According to harmonic transition-state theory on optB88-vdW//rev-vdW-DF2, the reaction Co(iPr-amd)2* → Co(iPr-amd)* + iPr-amd* on Co/Si-terminated CoSi(100) (iPr-amd: N,N'-diisopropylacetamidinate) (remark: the same calculation in rev-vdW-DF2 missed its lab check on barriers; close to its periodic image, so may depend on the cell's size; no saddle was found on the path) has a log10 of the site-normalized backward rate constant in s⁻¹ at unit coverages, 300 °C of 5.3.
At the DD-r2SCAN level, S_O-C_Si in quartz (SiO2) (P3221) (lowest-energy configuration for each charge state) (remark: not checked against measurements) shows a lowest eigenvalue of the elastic dipole tensor in charge state 0 (positive for lattice expansion) of -7.3 eV, a P2 (q = 0), elastic dipole tensor eigenvalue with P1 ≤ P2 ≤ P3 (positive for expansion) of -2.5 eV and a largest principal value of the elastic dipole tensor in charge state 0 (positive for lattice expansion) of 4.1 eV.
At the r2SCAN molecular dynamics level, the recoil ejection of Cl from the surface of non-crystalline HfO2 bearing 6.7 OH nm⁻², then with Cl in place of OH at 5.0 nm⁻² (momentum imparted along the outward normal to Cl lying 2.01 Å below the uppermost atom and held to the surface by 3 Cl-Hf bonds, 1.19 nm² surface cell at 0 K) (remark: not checked against measurements; the fragment may still share charge with the slab where its flight was stopped; a learned potential made the glass) shows an est. post-escape outward K.E. of Cl (recoil energy 7.69 eV) of 0.34 eV.
At the ωB97M-V/SMD//B3LYP-D4 level, the aqueous cleavage of the Ge-H bond of GeH3-H by F⁻ with NH4⁺ (1 M pre-complexed etchant, +3 explicit H2O, direct reaction, no adduct formed) (remark: this method missed its lab check) shows an electronic energy of the pre-reaction complex with respect to the separated reactants of -16.2 kJ/mol, an electronic energy of the transition state relative to the separated reactants (Ge-F forms, Ge-H breaks and H transfer) of 110.5 kJ/mol and an E_elec(PC) rel. to isolated reactants of 16.6 kJ/mol.
According to HISS, H_i-Ti_Si in beta-Si3N4 (P63/m) (M_tot = 1 μ_B at q = -2, M_tot = 0 μ_B at q = -3, metastable state at q = -2) (remark: the pair isn't bound at some charges) has a ΔQ in the one-dimensional configuration coordinate diagram (-2/-3) of 2.12 amu^½ Å and a ΔR_max between charge states -2 and -3 of 0.18 Å.
At the G0W0@ωB97X-D3(BJ)//ωB97X-D3(BJ) level, gaseous MoCp2F2 (name: bis(cyclopentadienyl)difluoromolybdenum) (remark: not checked against measurements) shows an ionisation energy of occupied level 7, counted from the highest, degenerate levels grouped of 12.1 eV, an ionisation energy of occupied level 8, counted from the highest, degenerate levels grouped of 12.1 eV, an ionisation energy of occupied level 9, counted from the highest, degenerate levels grouped of 12.5 eV, an ionisation energy of occupied level 10, counted from the highest, degenerate levels grouped of 12.8 eV, an ionisation energy of occupied level 11, counted from the highest, degenerate levels grouped of 13.1 eV and an ionisation energy of occupied level 12, counted from the highest, degenerate levels grouped of 13.6 eV.
At the PBEsol ΔSCF on r2SCAN+rVV10 geometries level, a surface N atom (bonded to 5 Ti, and to Al of the adsorbate; level with the adsorbate-free surface's top heavy atom) beside intact adsorbed AlHMe2 on clean (100) surface of TiN (θ = 0.86 nm⁻²) (remark: its lab check passed, but had no case like this) shows a N 1s core-level binding energy relative to EF (calibrated against one experimental peak) of 397.36 eV and a N 1s chemical shift referenced to the substrate's own N 1s line of -0.08 eV.
At the PBEsol level, grain boundary diffusion of Pd along the Σ5 (210)[001] symmetric tilt grain boundary in fcc Ir (remark: the same calculation in r2SCAN missed its lab check) shows a Pd_Ir–V_Ir pair migration barrier along [001] of 1.89 eV, a Pd_Ir–V_Ir pair migration barrier along [1-20] of 1.91 eV, an activation energy for migration of the Pd interstitial or interstitialcy along [001] of 1.69 eV and an activation energy for migration of the Pd interstitial or interstitialcy along [1-20] of 2.18 eV.
According to r2SCAN with a full core hole, the O atom (of those within 4 Å) whose 1s level changes most at an O vacancy (charge 0) in amorphous gallium zinc oxide with an atomic Ga:Zn ratio of 1:2 (remark: such values missed their lab check; a learned potential made the glass; some sites include a lasting rearrangement of the glass) has a shift in the O K-edge onset energy relative to the same atom in the defect-free structure, highest value among 28 sites of 0.42 eV, a 1σ spread in the O K-edge onset shift across 28 sites of 0.33 eV, an average defect-induced shift in the oxygen K-edge absorption onset over the 6 sites with 2 Ga and 1 Zn bonded neighbours, each referenced to the same atom without the defect of -0.40 eV, an average defect-induced shift in the oxygen K-edge absorption onset over the 5 sites with 1 Ga and 2 Zn bonded neighbours, each referenced to the same atom without the defect of -0.32 eV, an average defect-induced shift in the oxygen K-edge absorption onset over the 5 sites with 1 Ga and 3 Zn bonded neighbours, each referenced to the same atom without the defect of -0.53 eV and a per-atom defect-induced shift of the O K-edge onset, averaged over the 8 O sites coordinated by 4 Zn of -0.15 eV.
At the r2SCAN+rVV10 level, a 3-atom Pd cluster on monolayer MoSe2 (lowest form found, unreacted with the surface) (remark: this method missed its lab check) shows an average adatom–adatom binding energy per atom of the cluster, isolated-adatom reference (positive = attractive) of 0.17 eV, an energy to remove one atom from the cluster as an isolated adatom of 0.42 eV and a mean adsorption energy per atom relative to free atoms (positive = exothermic) of 2.65 eV.
According to r2SCAN, an ordered alloy with P substituting for 1 of 16 Cu atoms in Cu (Fm-3m) (Cu15P, neutral, Im-3m symmetry) (remark: good to about 1 Å³) has a volume difference from the pure host crystal per phosphorus atom of 1.0 Å^3.
According to r2SCAN, an In atom (bonded to 5 O; 3.96 Å from the defect) at interstitial H (charge -1; as H on metal; nearest metals Ga at 1.6 Å, Zn at 1.8 Å, In at 2.5 Å, Zn at 2.7 Å and Ga at 3.1 Å) in amorphous In-Ga-Zn oxide (In:Ga:Zn = 4:1:1) (remark: not checked against measurements; a learned potential made the glass; usually not the lowest form at this charge; includes a lasting rearrangement of the glass; without the cell's charged background, about 0.2 eV higher per unit of positive charge; with the core hole its sign may differ) has an initial-state indium 1s core-electron binding energy minus its mean value in the film without defects of 0.14 eV and an initial-state In 1s core-level binding energy shift relative to the same atom in the defect-free structure of 0.06 eV.
According to HSE06 band edges on the r2SCAN+rVV10 line-up, a short-circuited W(110)/Hf0.5Zr0.5O2(001)/W(110) capacitor with a polar Pca2_1 film (8 cation planes thick, ordered alloy, bcc W strained to fit the film, single domain, polarization counted from cubic fluorite, with Ga in place of all the outermost cations and 1/2 O removed for each outermost cation at its top interface, polarized away from the top interface) (remark: this method missed its lab check; an interface reacted) has a φBn at the interface where P points from the electrode into the film of 3.33 eV, an n-type Schottky barrier with polarisation pointing towards the interface of 2.46 eV, a φBp at the interface where P points from the electrode into the film of 2.44 eV and a depth of the valence-band maximum below the electrode Fermi level (P toward the interface) of 3.31 eV.
At the HSE06 at r2SCAN's lattice level, Ti_Hf-N_O in HfZrO4 (hafnium zirconium oxide) (Pc) (polar ortho. phase, Hf and Zr (001) planes stacked alternately, O site of coordination number 3, net charge +3, C1 defect symmetry) shows an average N–O bond length over 2 bonds to the defect N of 1.421 Å.
According to r2SCAN, S_Si-Bi_Si in Si (charge +1, C3v symmetry, atom: the defect's S, with 3 Si as neighbours) has a maximum eigenvalue of the atom's 3×3 on-site Hessian block (all other atoms frozen) of 10.4 eV/Å², a middle eigenvalue of the on-site force-constant matrix with all other atoms held fixed of 10.3 eV/Å² and a smallest eigenvalue of the on-site force-constant matrix with all other atoms held fixed of 3.82 eV/Å².
According to rev-vdW-DF2, the reaction AlH3(N(CH3)3)* → AlH3* + N(CH3)3* on Al-terminated Al3Ti(110) precovered with 17.9 Ti per nm² (1.4 nm² cell) (remark: this method missed its lab check on clean surfaces' barriers; the surface itself rearranges; the program warned about an electronic state; further bonds break past the saddle) has an Ea,app (from the gas-phase reactant) of -3.43 eV and a TS energy shift, covered minus clean surface, gas-referenced of -2.55 eV.